* Ag3AsSe4 [Pmn21], Pd on Ag's site: the study of a defect (r²SCAN+rVV10, against HSE06's band edges) defect formation enthalpy at mid-gap E$_F$ under the growth conditions most favourable to the defect 0.90 eV
* Hg3SeS2 [Cc], interstitial H: the study of a defect (r²SCAN+rVV10, against HSE06's band edges) defect formation enthalpy at mid-gap E$_F$ under the growth conditions most favourable to the defect 0.42 eV
* La$_3$O$_6$Sn [R$\bar{3}$, no. 148], In substituting for Sn: the study of a defect (r²SCAN, against HSE06's band edges) defect formation enthalpy at mid-gap E$_F$ under the growth conditions most favourable to the defect -0.93 eV
* AlInP$_2$ [P$\bar{4}$m2, no. 115], Cr substituting for In: the study of a defect (r²SCAN, against HSE06's band edges) defect formation enthalpy at mid-gap E$_F$ under the growth conditions most favourable to the defect 1.49 eV
* BaCu$_2$GeSe$_4$ [P3$_1$21, no. 152], H at an interstitial site: the study of a defect (r²SCAN+rVV10, against HSE06's band edges) defect formation enthalpy at mid-gap E$_F$ under the growth conditions most favourable to the defect 1.55 eV
* SeTeZn$_2$ [R3m, no. 160], Si substituting for Te: the study of a defect (r²SCAN+rVV10, against HSE06's band edges, with one trapped carrier's self-interaction removed) defect formation enthalpy at mid-gap E$_F$ under the growth conditions most favourable to the defect 1.98 eV, defect formation energy at mid-gap on the lowest-energy site under the most favorable growth conditions 1.98 eV
* MgCdGe2P4 [I-4], C on P's site: the study of a defect (r²SCAN, against HSE06's band edges) defect formation enthalpy at mid-gap E$_F$ under the growth conditions most favourable to the defect 2.21 eV, defect formation energy at mid-gap on the lowest-energy site under the most favorable growth conditions 2.21 eV
* gamma-Y2Si2O7 [P21/c], interstitial Li: the study of a defect (r²SCAN, against HSE06's band edges, with one trapped carrier's self-interaction removed) defect formation enthalpy at mid-gap E$_F$ under the growth conditions most favourable to the defect 0.02 eV, midgap interstitial formation energy E$_{form}$ relative to the elemental phase -1.26 eV
* MgB7 [Imma], interstitial Al: the study of a defect (r²SCAN, against HSE06's band edges) defect formation enthalpy at mid-gap E$_F$ under the growth conditions most favourable to the defect 2.52 eV, midgap interstitial formation energy E$_{form}$ relative to the elemental phase 2.42 eV
* As$_3$In$_4$P [Pmm2, no. 25], Co at an interstitial site: the study of a defect (r²SCAN+rVV10, against HSE06's band edges) defect formation enthalpy at mid-gap E$_F$ under the growth conditions most favourable to the defect 1.89 eV, midgap interstitial formation energy E$_{form}$ relative to the elemental phase 1.54 eV
* Cd$_3$STe$_2$ [P3m1, no. 156], Rh substituting for Cd: the study of a defect (r²SCAN+rVV10, against HSE06's band edges) defect formation enthalpy at mid-gap E$_F$ under the growth conditions most favourable to the defect 1.70 eV, defect formation energy at mid-gap on the lowest-energy site under the most favorable growth conditions 1.70 eV
* N$_2$Pt [Pa$\bar{3}$, no. 205], Ga substituting for Pt: the study of a defect (r²SCAN, against HSE06's band edges) defect formation enthalpy at mid-gap E$_F$ under the growth conditions most favourable to the defect 0.98 eV
* CdMgSe$_4$Zn$_2$ [I$\bar{4}$2m, no. 121], Cu at an interstitial site: the study of a defect (r²SCAN+rVV10, against HSE06's band edges) defect formation enthalpy at mid-gap E$_F$ under the growth conditions most favourable to the defect 0.97 eV, midgap interstitial formation energy E$_{form}$ relative to the elemental phase 0.97 eV
* MgHgTe2 [R3m], P on Te's site: the study of a defect (r²SCAN+rVV10, against HSE06's band edges) defect formation enthalpy at mid-gap E$_F$ under the growth conditions most favourable to the defect 0.83 eV, defect formation energy at mid-gap on the lowest-energy site under the most favorable growth conditions 0.83 eV
* wolframite InO$_4$Ta [P2/c, no. 13], Na at an interstitial site: the study of a defect (r²SCAN, against HSE06's band edges, with one trapped carrier's self-interaction removed) defect formation enthalpy at mid-gap E$_F$ under the growth conditions most favourable to the defect 1.34 eV, midgap interstitial formation energy E$_{form}$ relative to the elemental phase -0.45 eV
* BiO$_3$Sc [R3c, no. 161], Bi vacancy: the study of a defect (r²SCAN, against HSE06's band edges) defect formation enthalpy at mid-gap E$_F$ under the growth conditions most favourable to the defect 0.55 eV
* BaO$_4$Sn$_3$ [P$\bar{6}$2c, no. 190], Li at an interstitial site: the study of a defect (r²SCAN, against HSE06's band edges) defect formation enthalpy at mid-gap E$_F$ under the growth conditions most favourable to the defect 1.85 eV, midgap interstitial formation energy E$_{form}$ relative to the elemental phase -0.13 eV
* BeCd$_3$S$_4$ [I$\bar{4}$2m, no. 121], Bi substituting for Cd: the study of a defect (r²SCAN, against HSE06's band edges, with one trapped carrier's self-interaction removed) defect formation enthalpy at mid-gap E$_F$ under the growth conditions most favourable to the defect 0.69 eV, defect formation energy at mid-gap on the lowest-energy site under the most favorable growth conditions 0.69 eV
* AlCuTe$_2$ [I$\bar{4}$2d, no. 122], Cu vacancy: the study of a defect (r²SCAN+rVV10, against HSE06's band edges) defect formation enthalpy at mid-gap E$_F$ under the growth conditions most favourable to the defect -0.58 eV
* Cd$_2$P$_4$SiSn [I$\bar{4}$, no. 82], Al substituting for Sn: the study of a defect (r²SCAN, against HSE06's band edges) defect formation enthalpy at mid-gap E$_F$ under the growth conditions most favourable to the defect 0.10 eV
* Ba3La4O9 [R3], Sr on La's site: the study of a defect (r²SCAN, against HSE06's band edges, with one trapped carrier's self-interaction removed) defect formation enthalpy at mid-gap E$_F$ under the growth conditions most favourable to the defect -0.37 eV
* AlO$_4$Ta [C2/m, no. 12], Fe substituting for Al: the study of a defect (r²SCAN, against HSE06's band edges) defect formation enthalpy at mid-gap E$_F$ under the growth conditions most favourable to the defect 0.44 eV
* beta-In$_2$S$_3$, Ca substituting for In: the study of a defect (r²SCAN, against HSE06's band edges) defect formation enthalpy at mid-gap E$_F$ under the growth conditions most favourable to the defect 1.09 eV, defect formation energy at mid-gap on the lowest-energy site under the most favorable growth conditions 1.09 eV
* AsS2 [P21], Mo on As's site: the study of a defect (r²SCAN+rVV10, against HSE06's band edges) defect formation enthalpy at mid-gap E$_F$ under the growth conditions most favourable to the defect 2.69 eV